C₇H₂N₄O₄ [No. 14] was studied in r2SCAN+rVV10, where its mean atomic volume equals 11.2 A^3/atom.